DFT results

Q: What does BLYP give for B2 HfRu in Pm-3m, #221 (+3% uniaxial strain along [111])?
A: The density of states within about 0.2 eV of the Fermi level is 0.281 states/eV per atom, the mean Fermi velocity is 5.916 10⁵ m/s, the energy relative to the unstrained cell is 7.699 meV/atom and the uniaxial stress, positive in tension is 4.478 GPa.